Crystal & Space group & System & Functional & Computed band-gap energy [eV] \\
\hline
barium manganese antimonide (BaMnSb₂) & I4/mmm & at p = 2 GPa & DFT-PBEsol & 0.0 \\